Simulation summary

formula  symmetry  case  observed  theory  remark  result
L12 titanium trialuminide  Pm-3m, No. 221  -  -  SCAN  -  near-Fermi-level density of states (DOS, window half-width ≈ 0.2 eV) 0.559 states/eV per atom; average Fermi velocity 5.258 10⁵ m/s
PdNi2CuIn2  Cmmm  -  -  vdW-DF-C09  -  near-Fermi-level density of states (DOS, window half-width ≈ 0.2 eV) 0.687 states/eV per atom
C7H5IO2  P21  -  -  HSE06+BSE  -  E_b^exc of the direct-exciton ground state 1.324 eV; spectral position of the lowest-energy bright exciton 2.453 eV
Co5Ta  C2/m, No. 12  -  -  r2SCAN  -  average Co-site bond length (12 nearest neighbors) 2.546 angstrom
C14H12N2Te4  P-1, No. 2  at 2 gigapascals  -  HSE06+D3(BJ)  -  near-Fermi-level density of states (DOS, window half-width ≈ 0.4 eV) 0.064 states/eV per atom
C12H8Br2CuN4  P-1, No. 2  -  -  r2SCAN  -  net magnetic moment μ 0.04 μB/atom
Sn8AuNi  C222, No. 21  -  -  PET-OMat-S (machine-learned potential)  -  bulk modulus B_0 49 GPa
Ni3Zr3Ge2Si  P-62m, No. 189  -  -  MACE-MPA-0 (machine-learned potential)  -  bulk modulus B_0 163 GPa
trimanganese silicide  Pm-3m, No. 221  -  Mn3Si (Fm-3m): formation enthalpy -137 kJ/mol (298 K)  PBEsol  -  enthalpy of formation -0.26 eV/atom
B2 RuHf  -  -  -  PBEsol  without LO-TO splitting  maximum zone-center phonon frequency (no LO-TO splitting) 172 cm-1
SnAl2BaO6  P4/mmm, No. 123  -  -  PBEsol  -  near-Fermi-level density of states (DOS, window half-width ≈ 0.2 eV) 0.224 states/eV per atom
Mg2Pb2SeTe3  P-4m2, No. 115  -  -  LAK  -  effective mass of electrons 0.83 m_0